Calculated properties

r2SCAN meta-GGA predicts that GaGeMg$_{2}$ (#11) has a CIE L* of 78, a redness (a*) of -2, a b* value of -9 and a C* (CIELAB color) of 9.
r2SCAN meta-GGA gives Sb$_{2}$Si$_{2}$Tm$_{5}$ (#64) a CIE L* of 73, a redness (a*) of -2, a b* value of 7 and a C* (CIELAB color) of 7.
r2SCAN meta-GGA gives MgPd$_{6}$Pt (#225) a CIE L* of 87, a redness (a*) of 1, a b* value of 7 and a C* (CIELAB color) of 7.
r2SCAN meta-GGA gives CaGe$_{2}$MgRh$_{2}$ (#99) a CIE L* of 74, a redness (a*) of 0.00, a b* value of 3 and a C* (CIELAB color) of 3.
r2SCAN meta-GGA predicts that Ca$_{2}$In$_{5}$Mg (#139) has a CIE L* of 93, a redness (a*) of -1, a b* value of 2 and a C* (CIELAB color) of 3.
r2SCAN+rVV10 predicts that Ba$_{3}$Se$_{4}$Y (#65) has a CIE L* of 40, a redness (a*) of -2, a b* value of -13 and a C* (CIELAB color) of 13.
r2SCAN meta-GGA predicts that CaY2Zn (P4/mmm) has a CIE L* of 83, a redness (a*) of -5, a b* value of 11 and a C* (CIELAB color) of 13.
r2SCAN meta-GGA predicts that IrPt$_{2}$Rh (#25) has a CIE L* of 91, a redness (a*) of 0.00, a b* value of 2 and a C* (CIELAB color) of 2.
r2SCAN meta-GGA predicts that Ca$_{2}$Ge$_{3}$Ir$_{4}$Zr (#115) has a CIE L* of 72, a redness (a*) of 7, a b* value of -1 and a C* (CIELAB color) of 7.
r2SCAN meta-GGA gives Sc4Sb2TeSe (P2/m) a CIE L* of 65, a redness (a*) of 0.00, a b* value of -2 and a C* (CIELAB color) of 2.
r2SCAN meta-GGA predicts that Mo3PtN (Pm-3m) has a CIE L* of 80, a redness (a*) of -1, a b* value of -8 and a C* (CIELAB color) of 9.
r2SCAN meta-GGA gives IrPd$_{3}$Sc$_{2}$Si$_{4}$ (#115) a CIE L* of 77, a redness (a*) of 0.00, a b* value of 2 and a C* (CIELAB color) of 2.